When an Cu adatom at a close-packed step on Cu(100) with Ge at alternate step-edge sites is calculated with r2SCAN+rVV10 (remark: this method missed its lab check on metal adatoms; the added element's arrangement is assumed), the adsorption energy at the base of the step, with respect to an isolated atom (negative means binding) is -3.755 eV.